Calculated properties

crystal; space group; theory; strongest IR peak position [cm-1]; IIR of the strongest band [km/mol]; sum of infrared (IR) band intensities [km/mol]; ωLO,max [cm-1]
Mg(HSeO3)2·4H2O; C2/c; r²SCAN+rVV10 and r²SCAN; 2894; 5478; 26370; 3509
tetragonal RbAlF₄; P4/mbm, tetragonal; r2SCAN; 334; 599; 1702; 777
tetragonal Hf₃Ni₄Sb₄; I-42m, tetragonal; r2SCAN; 224; 976; 2286; 250
tetragonal Ca₃Ta₂O₈; I4₁/a, tetragonal; r2SCAN; 405; 1839; 12756; 832
triclinic CaCrP₂O₇; P-1, triclinic; r²SCAN+U and HSE06; 1080; 1303; 7625; 1229
rhombohedral LiCa₃OsO₆; R-3c, rhombohedral; r²SCAN and HSE06; 607; 1779; 9398; 734
orthorhombic ScNbPt₂Sn₂; Pmn2₁, orthorhombic; r2SCAN; 210; 196; 1270; 263
orthorhombic BaCaMnSe₃; Cmcm, orthorhombic; r²SCAN+rVV10 and HSE06; 176; 315; 1182; 265
monoclinic IrSbP; P2₁/c, monoclinic; r2SCAN; 324; 250; 1285; 429
triclinic Mg₄TiN₄; P-1, triclinic; r2SCAN; 663; 1391; 9382; 823
hexagonal Ca₅V₃O₁₃; P6₃/m, hexagonal; r²SCAN and HSE06; 816; 5317; 14111; 938
monoclinic AgZnInSe₃; Cm, monoclinic; r²SCAN+rVV10 and r²SCAN; 209; 237; 939; 250